Simulation summary

cubic CrFeSr2Se6 (space group Fm-3m, #225) was studied in PBEsol, where its calculated band gap equals 0.0 eV.